First-principles data

Q: What does r²SCAN shifted to the HSE06 gap + spin-orbit coupling give for Cs2Rb2ZnBi2 in R-3m?
A: The calculated onset–gap separation (E_onset − E_gap) is 0.73 eV, the photon energy at which the direct absorption coefficient reaches 10 μm⁻¹ is 1.69 eV, the direct optical absorption coefficient α at λ = 589 nm is 13 per μm and the ideal solar conversion efficiency of a 0.5 micron thick PV cell without phonon-assisted absorption is 12.5 %.

Q: What does r²SCAN shifted to the HSE06 gap give for Cd2 O1 Se1 in No. 122?
A: The calculated onset–gap separation (E_onset − E_gap) is 0.04 eV, the photon energy at which the direct absorption coefficient reaches 10 μm⁻¹ is 2.23 eV, the direct optical absorption coefficient α at λ = 589 nm is 9.4 per μm and the ideal solar conversion efficiency of a 0.5 micron thick PV cell without phonon-assisted absorption is 25.6 %.

Q: What does r²SCAN+rVV10 shifted to the HSE06 gap give for KFePuS3 in P21/m?
A: The calculated onset–gap separation (E_onset − E_gap) is 0.46 eV, the photon energy at which the direct absorption coefficient reaches 10 μm⁻¹ is 2.07 eV and the ideal solar conversion efficiency of a 0.5 micron thick PV cell without phonon-assisted absorption is 18.0 %.

Q: What does r²SCAN shifted to the HSE06 gap give for Ge2 Li2 Nb1 Ru2 Ta1 in No. 115?
A: The calculated onset–gap separation (E_onset − E_gap) is 1.02 eV, the photon energy at which the direct absorption coefficient reaches 10 μm⁻¹ is 2.08 eV, the direct optical absorption coefficient α at λ = 589 nm is 13 per μm and the ideal solar conversion efficiency of a 0.5 micron thick PV cell without phonon-assisted absorption is 8.8 %.